Simulation summary

PBE predicts that the (11-20) surface of SnSiGe2 (space group P3m1) (6.2 Å film, hydrogen-capped) has a CBM depth below vacuum of 3.29 eV. r2SCAN gives the (100) surface of tetragonal WO3 (space group P4/ncc) (10.5 Å thick layer) a nearest-neighbor distance averaged over all atoms of 1.776 Å, an extent of the slab's atomic coordinates along the surface normal of 10.46 Å and a minimum nearest-neighbour distance of 1.696 Å. PET-OMAD-S (machine-learned potential) gives a neutral Si-on-Mo antisite in W2MoSi6 (space group C222) (36-atom cell, from the pure elements) a formation energy E_f of 4.48 eV. HSE03 predicts that the (010) surface of Ta2O5 (space group Cmmm) (6.5 Å film) has a CBM depth below vacuum of 3.33 eV. Measurements on Ta2O5 (phase not stated) find an electron affinity of 3.2 eV. LDA predicts that the (101) surface of L10 PdPt (13.5 Å thick layer) has a DOS within ~0.2 eV of EF of 1.960 states/eV per atom. BLYP predicts that the (111) surface of cubic NbCd3 (space group Pm-3m) (4.9 Å thick layer) has a DOS within ~0.2 eV of EF of 1.070 states/eV per atom. revPBE predicts that the (10-10) surface of trigonal Mg6SeTe5 (space group P-3m1) (10.7 Å thick layer) has an ionization potential (IP) of 4.58 eV. optB88-vdW gives ScGaN2 (space group R-3m) (remark: doubtful: it includes the strain energy of another functional's geometry) an E_form of -1.12 eV/atom.